DFT results

* WMo2Si6 in Immm, #71, (001) slab, 14.4 Å thick film: PBEsol surface energy 2.94 J/m²
* CaAl2PbSi in P3m1, (11-20) surface, 8.7 Å film: revPBE (remark: doubtful: it includes the strain energy of another functional's geometry) surface energy 0.50 J/m²
* L12 NbRu3, (111) slab, 11.2 Å thick film: MACE-MPA-0 (machine-learned potential) surface energy 2.25 J/m²
* orthorhombic MgSiN2 in Pna21, (010) surface, 9.7 Å film: optB88-vdW (remark: doubtful: it includes the strain energy of another functional's geometry) surface energy 2.25 J/m²
* ordered Ga0.5Al0.5Sb in R3m, #160, (11-20) slab, 8.8 Å thick film: PBE surface energy 0.49 J/m²
* Cr2AsSb in P-6m2, (11-20) surface, 5.7 Å film: BLYP (remark: doubtful: it includes the strain energy of another functional's geometry) surface energy 0.79 J/m²
* ε-FeSi in P213, #198, (001) slab, 6.6 Å thick film: r²SCAN (remark: doubtful: it includes the strain energy of another functional's geometry) surface energy 2.71 J/m²
* CoAs2 in P21/c, #14, (001) slab, 10.6 Å thick film: PBEsol surface energy 1.21 J/m²
* MgAg in R-3m, #166, (10-10) slab, 6.0 Å thick film: LDA surface energy 1.00 J/m²
* IrNiSi2 in Pmn21, #31, (010) slab, 10.5 Å thick film: optB88-vdW (remark: doubtful: it includes the strain energy of another functional's geometry) surface energy 2.56 J/m²
* alpha-AuTi3 in Pm-3m, (111) surface, 13.9 Å film: PET-OMAD-S (machine-learned potential) surface energy 1.88 J/m²
* MgZn2O3 in Imm2, (010) surface, 19.4 Å film: LDA (remark: doubtful: it includes the strain energy of another functional's geometry) surface energy 1.21 J/m²